Simulation summary

Crystal  Space group  Case  Functional  Remark  Result
willemite-II Si3N4  -  substitutional aluminum impurity at the silicon site, 16.7% Al doping  PBE0  doubtful  M_tot per cell 1 Bohr magnetons
rock-salt RbBr  Fm-3m  neutral Rb vacancy, 32-atom cell  DFT-PBE  doubtful  M_tot per cell 0.925 Bohr magnetons
chalcopyrite BeSiAs2  I-42d  S substituting for As, 1 in 16  DFT (r2SCAN)  doubtful  M_tot per cell 0.416 Bohr magnetons; max. atomic spin moment ms 0.042 Bohr magnetons
hexagonal La2O3  P-3m1  substitutional strontium impurity at the lanthanum site, 16.7% Sr doping  PBE+D4  -  M_tot per cell 1 Bohr magnetons; max. atomic spin moment ms 0.127 Bohr magnetons